Computed values

With HSE06, we obtain for Sc incorporated on the In sublattice (Sc_In) in c-In2O3 (charge +1, spin 1/2, on the In site with 6 O at a mean 2.19 Å, about C1 symmetry, nucleus: In with 5 O at 2.08 to 2.19 Å, 2.52 Å from the atom with the most spin) (remark: the isotropic part lacks core polarization) a principal ¹¹⁵In hyperfine coupling constant of smallest magnitude of -244 MHz, a principal ¹¹⁵In hyperfine coupling constant of intermediate magnitude of -250 MHz and a ¹¹⁵In hyperfine A-tensor eigenvalue with the largest absolute value of -258 MHz.